Al(CH$_{3}$)$_{2}$Cl$_{2}$ adspecies on the Al termination of Al$_{3}$Ti(110) by rev-vdW-DF2 (remark: this method missed its lab check) -> formation energy (against Al(s), CH4(g), HCl(g) and H2(g)) -2.46 eV
interstitial fluorine in amorphous InGaZnO$_{4}$ quenched at 3 K/ps, site mean, E$_{F}$ set to the CBM, μ = ½E(F$_{2}$) by HISS (remark: a learned potential made the glass; not checked against measurements) -> formation energy (charge -1) -3.64 eV
cyclo[CH2CH2CHCHCH] adsorbed on Si/Ti-terminated C54-TiSi2(131) (axes a < b < c) by RPBE//rev-vdW-DF2 (remark: the same calculation in rev-vdW-DF2 missed its lab check) -> formation energy (against CH4(g) and H2(g)) 5.78 eV
H_i defect in amorphous Ga-Zn oxide, cation ratio Ga:Zn = 5:1, site mean, E$_{F}$ set to the CBM, μ = ½E(H$_{2}$) by r2SCAN meta-GGA (remark: a learned potential made the glass; not checked against measurements) -> formation energy (charge +1) -0.20 eV, formation energy (charge -1, counting only the hydride at -1) 0.76 eV